Calculated properties

formula; space group; system; theory; remark; energy relative to the P3m1 ordering with 0% unlike pairs [meV/atom]
In₄TeSe₂S; P3m1, No. 156; P3m1 site ordering, fraction of unlike pairs = 25%; r2SCAN+rVV10; doubtful: it includes the strain energy of another functional's geometry; -0.538
SnTiSe₄; Pmc2₁, No. 26; -; r²SCAN; doubtful: it includes the strain energy of another functional's geometry; 38.57
Ga₂TeSe; P3m1, No. 156; P3m1 site ordering, fraction of unlike pairs = 33%; PET-OMat-S (machine-learned potential); doubtful: it includes the strain energy of another functional's geometry; -1.628
Ga4TeSe2S; P3m1; P3m1 order with 12% unlike pairs; PBE+D3(BJ); -; 0.439